Simulation summary

gas-phase dissociation LaCp2(SH)⁺ → LaCp(SH)⁺ + Cp
functional: ωB97M-V//ωB97X-D3(BJ)
remark: not checked against measurements
dissociation energy at 0 K: 1.70 eV

surface reaction Si2H6* + I* ⟶ SiH3SiH2* + HI* over Si-terminated NbSi2(10-12) with 5.2 nm⁻² of preadsorbed I, A = 1.53 nm²
functional: harmonic transition-state theory on rev-vdW-DF2
remark: this method missed its lab check on clean surfaces' barriers; the surface itself rearranges; an adsorbed state may be short-lived; the barrier may be too high, as the path starts above the reactants' lowest state; the layer rearranges into a higher form than its reference, and a lower one may exist
log10 of the forward rate constant in s⁻¹ (200 °C, per site at unit coverages): -21.2
log10 of the forward rate constant in s⁻¹ (300 °C, per site at unit coverages): -15.4
log10 of the forward rate constant in s⁻¹ (400 °C, per site at unit coverages): -11.3

orthorhombic Hf0.5Zr0.5O2 film between (001)-oriented tungsten electrodes, with 6.0 extra oxygen atoms per square nanometer, W atom (bonded to 1 N at 1.90 Å, 1 O at 1.94 Å and 5 W at 2.61 to 3.27 Å; bonded to the added N; in the electrode's outer plane that the polarization points towards) at interstitial N (in the electrode's outer plane that the polarization points towards) in a stack
functional: r²SCAN ΔSCF
remark: atoms' shifts narrowly missed their lab check; one small model of the interface; the stack has a lower, rebuilt form; atoms move off their sites
core-level W 4f7/2 binding energy (from the Fermi level, calibrated to one measured line): 31.50 eV
core-level W 4f binding-energy shift (relative to the mean line inside the electrode without the defect): 0.52 eV

protonolysis reaction TiHF3(g) + H2(g) → TiH2F2(g) + HF(g)
functional: PBE0-D3(BJ)//ωB97X-D3(BJ)
remark: the same calculation in ωB97M-V missed its lab check on transition metals' reaction enthalpies
reaction enthalpy at 298 K: 203.4 kJ/mol

the gas-phase protolysis Sc(Me-amd)Cp2 + CH3OH → Sc(CH3O)Cp2 + HMe-amd, HMe-amd: N,N'-dimethylacetamidine, Me-amd: N,N'-dimethylacetamidinate
functional: PBE0-D3(BJ)//ωB97X-D3(BJ)
remark: the same calculation in ωB97M-V missed its lab check on activation energies; the saddle lies below the separated products
activation enthalpy at 298 K (from separated reactants, singlet path): -12.0 kJ/mol

nickel disilicide (space group Fm-3m, no. 225), scandium impurity atoms dissolved, Δμi ≤ 0 and vacancy E_f ≥ 0 as the only bounds on the rich limits, no limits from other compounds
functional: RPBE on r²SCAN geometries
remark: the same calculation in r2SCAN missed its lab check; this route is in doubt
equilibrium activation energy of diffusion by Ni vacancies, from its most stable site (Ni-rich): 7.52 eV
equilibrium activation energy of diffusion by Ni vacancies, from its most stable site (Si-rich): 5.17 eV

bond-breaking step N₂H₄* → NH₂NH* + hydrogen adatom on ruthenium (101̄5) with a preadsorbed NH density of 8.9 nm⁻², slab area 1.35 × 10⁻¹⁴ cm² per cell
functional: harmonic transition-state theory on RPBE//rev-vdW-DF2
remark: any barrier to entering the layer is left out
log10 of the reaction probability per collision from the gas (300 °C, if the layer doesn't block it): -12.6

the aqueous equilibrium [Pb(C2H4NO2)(H2O)3]⁺ ⇌ [Pb(C2H4NO2)(OH)(H2O)] + H2O + H⁺, ligand, in any protonation state: glycinate
functional: r²SCAN-D4/SMD//B3LYP-D4 with no outer waters and a literature proton hydration energy
remark: the same calculation in ωB97M-V/SMD missed its lab check; the method's mean absolute error on like measurements is 4.0 log units
pKa at 25 °C: 7.1

a 4-atom Nb cluster on bare GaAs(110), lowest heaped or upright form
functional: r²SCAN+rVV10
shortest Nb-Nb distance within the cluster: 2.46 Å
shortest distance to a surface As atom: 2.59 Å
net Bader charge on the cluster: 2.50 e
net Hirshfeld spin moment on the cluster: 1.6 μB
adhesion energy against the free cluster frozen in this shape (positive if bound): 9.97 eV

non-crystalline Ga-Zn oxide of metal composition Ga:Zn = 2:1, O atom (bonded to 2 Ga and 1 Zn; 3.86 Å from the defect) at an O vacancy holding two H (charge +2; as one H on metal and a hydroxyl; the missing O was bonded to 2 Ga and 1 Zn; nearest metals Ga at 1.7 Å, Zn at 2.0 Å, Ga at 2.5 Å, Zn at 2.9 Å and Ga at 3.1 Å)
functional: r²SCAN
remark: not checked against measurements; a learned potential made the glass; includes a lasting rearrangement of the glass; without the cell's charged background, about 0.2 eV higher per unit of positive charge; with the core hole its sign may differ
initial-state O 1s binding-energy shift (relative to its element's mean in the defect-free film): -0.12 eV
initial-state O 1s binding-energy shift (relative to the same atom without the defect): 0.15 eV

HfSi(210) surface reaction SiF2CH3* → SiFCH3* + F* (Si-terminated slab, cell edges b < c < a)
functional: rev-vdW-DF2
remark: this method missed its lab check
activation barrier from the adsorbed reactant: 0.21 eV

non-crystalline In-Ga oxide of metal composition In:Ga = 2:1, O atom (bonded to 3 In and 1 Ga; 3.25 Å from the defect) at an O vacancy holding one H (charge -1; as H on metal; the missing O was bonded to 1 In and 2 Ga; nearest metals Ga at 1.8 Å, Ga at 2.0 Å, In at 2.4 Å, Ga at 2.8 Å and In at 3.1 Å)
functional: LAK on r²SCAN geometries
remark: such values missed their lab check; a learned potential made the glass; it may ionize in a larger cell; metals trap two of the electrons, and in HSE06 such forms are almost never as stable as charge +1; the sign means little, as η is near 1
quadrupole coupling C_Q of ¹⁷O: 1.55 MHz